r2SCAN+rVV10 predicts that Y3SnN2 (P63/mmc, no. 194) has a theoretical density of 6.18 g cm⁻³, an energy above the convex hull of competing phases of 49 meV atom⁻¹, a cohesive energy Ec of 5.95 eV per atom and an electronic density of states at the Fermi level N(EF) of 0.20 per eV per atom.

r²SCAN gives the Sc3SiTe2 (01-12) surface (P-3m1, no. 164) (remark: on (01−12), N next to Sc, H to Sc and Si) a NH3 dissociation barrier relative to the adsorbed molecule at the r2SCAN level of 1.07 eV, an ETS(NH3 dissociation, r²SCAN) of -0.037 eV and a dissociative chemisorption energy of NH3 with fragments on neighbouring sites at the r²SCAN level of -0.57 eV.